We ran DFT (PBEsol) on wurtzite ZnO with Be on 25% of the cation sites ((0001) film at -2% biaxial strain, one quasi-random Zn36Be12O48 cell) (remark: not checked against measurements) and found that its a is 3.030 Å and its c-axis length is 5.080 Å.

We ran r2SCAN+rVV10 on rutile TiO2 with 1 Zr for Ti in 8 formula units ((110) film at 0% biaxial strain, space group C2/m, the ideal rutile cell's axes a ≤ b) (remark: not checked against measurements; for one orientation of the dopants) and found that its lattice constant a is 4.626 Å, its lattice parameter b is 4.626 Å, its cell length c is 2.992 Å, its formula unit volume V_fu is 32.01 Å^3 and its greatest deviation of any interaxial angle from 90° is 0.7 °.